When YNiZnSi$_{2}$ (space group I$\bar{4}$m2) is calculated with r²SCAN, the r2SCAN square-wire resistivity ρ (w = 8 nm, T = 300 K) is 37.1 μΩ-cm.